vdW-DF-C09 gives a (001)-oriented YScIr surface (Pnma) (4.3 Å film) (remark: doubtful: it includes the strain energy of another functional's geometry) a surface energy γ of 1.3 J/m^2.
SevenNet-0 (machine-learned potential) predicts that the (110) surface of Sc3Co2Pd (P4/mmm) (4.4 Å film) has a surface energy γ of 1.1 J/m^2.
PET-OMAD-S (machine-learned potential) gives a (100)-oriented ordered In₀.₅Al₀.₅Sb surface (P4̄m2) (15.7 Å film) a surface energy γ of 0.5 J/m^2.
HSE06 predicts that a (001)-oriented ordered In₀.₅GaAl₀.₅S₃ surface (C2/c) (12.4 Å film) has a surface energy γ of 0.4 J/m^2.